DFT results

* ReSSe (space group R3m): r²SCAN+D3(BJ) enthalpy of formation -0.27 eV atom⁻¹
* Hf2Si2PI (space group P4mm): SevenNet-0 (machine-learned potential) (remark: doubtful: it relaxed to a cell whose proportions differ from the given one's by over 8%) bulk modulus B 59 GPa
* La3Rh2 (space group R-3, No. 148): r2SCAN cell length a 8.974 angstrom, lattice parameter c 17.07 angstrom, volumetric mass density 7.815 g/cm³, mean nearest-neighbor separation 2.925 angstrom
* AlLa2O6Sc (space group P4/mmm, No. 123), at 5 GPa: MACE-MPA-0 (machine-learned potential) atomic volume 12.0 Å3/atom